DFT results

At the HSE06 level, Sr2Ca2AsBiO (I4mm) (-3% biaxial strain in the (110) plane) (remark: doubtful) shows an extinction coefficient at 589 nm of 0.236.
According to r2SCAN, IrRh6In (P4/mmm) (+3% uniaxial strain along [001]) (remark: doubtful: two programs disagree under PBEsol) has an extinction coefficient at 589 nm of 5.572.
According to HSE06, Pb3CdSe4 (Amm2) (at 3 GPa) (remark: doubtful) has an extinction coefficient at 589 nm of 1.220.
According to PBEsol, Ag4C4N4Te3S (Pm) (+1.5% biaxial strain in the (001) plane) (remark: doubtful) has an extinction coefficient at 589 nm of 0.157.
At the PBEsol level, Li4CdN2 (C2/m) (-2.4% biaxial strain in the (0001) plane) (remark: doubtful) shows an extinction coefficient at 589 nm of 0.735.
According to r2SCAN, Ca3Ga3Sn2VO14 (P321) (on the lattice of Ca3Al3Sn2VO14) (remark: doubtful) has an extinction coefficient at 589 nm of 0.057.
At the PBEsol level, Mn3Ta5 (P4/mmm) (remark: doubtful) shows an extinction coefficient at 589 nm of 4.405.
According to HSE06, AgSnTlS3 (Cmcm) (+1.6% biaxial strain in the (001) plane, other dimensions held) (remark: doubtful) has an extinction coefficient at 589 nm of 0.465.
At the PBEsol level, Sc2C (P-3m1) (remark: doubtful: two programs disagree under PBEsol) shows an extinction coefficient at 589 nm of 1.812.
At the r2SCAN level, β-MoSi2 (remark: doubtful: two programs disagree under PBEsol) shows an extinction coefficient at 589 nm of 2.604.
According to HSE06, BaNiSe2O8 (R-3) has an extinction coefficient at 589 nm of 0.000.
At the r2SCAN level, Ag2HfWO6 (R3) shows an extinction coefficient at 589 nm of 0.000 and a refractive index at 193 nm of 1.949.